DFT (r2SCAN) run on InOSc2Zr in P4/mmm, No. 123 finished: reflectivity for light of wavelength 450 nm = 54 %, reflectivity for light of wavelength 550 nm = 51 %, reflectivity for light of wavelength 633 nm = 56 %, reflectivity for light of wavelength 650 nm = 56 %
r2SCAN+rVV10 run on AsCl2Rh in P3m1, No. 156 finished: formation enthalpy = -0.8 eV/atom